DFT results

HSE06 predicts that CuNiHfSi2 in I-4m2 has a calculated band gap Eg of 0.0 eV.
PBE0+SOC gives Al4InSbAs4 in Imm2 a calculated band gap Eg of 2.1 eV.
PBEsol gives Pd5CdSe in P4/mmm (on the lattice of Pd5InSe) a calculated band gap Eg of 0.0 eV.
vdW-DF-cx gives Zr2TiTe6 in R-3 a calculated band gap Eg of 0.0 eV.
HSE03 predicts that Cu2PbSrO2S2 in P3m1 has a calculated band gap Eg of 0.0 eV.
In the lab, HgTe (F-43m) shows a band gap of 0.0 eV (300 K). HSE06 gives HgTe in Pmmn a calculated band gap Eg of 0.5 eV.
HISS gives Ga7NAs6 in R3 (lattice parameters set to Al7NAs6 values) a calculated band gap Eg of 1.6 eV.
evGW@r2SCAN gives lithium hexafluorotitanate (Li2TiF6) in P-31m a calculated band gap Eg of 11.3 eV.